DFT results

With DFT (r2SCAN), we obtain for an O atom (bonded to 2 In and 1 Ga; 2.95 Å from the defect) at interstitial H (charge -1; as a hydroxyl; nearest metals In at 2.6 Å, In at 2.6 Å, Ga at 2.7 Å, Ga at 2.8 Å and In at 2.8 Å) in low-density amorphous InGaZnO4 (5.24 g/cm³) (remark: not checked against measurements; a learned potential made the glass; metals trap two of the electrons, and in HSE06 such forms are almost never as stable as charge +1; without the cell's charged background, about 0.2 eV higher per unit of positive charge; with the core hole its sign may differ) an initial-state O 1s core-level binding energy shift relative to the O average in the defect-free film of -0.23 eV and an initial-state ΔBE(O 1s) vs. the same atom without the defect of -0.30 eV.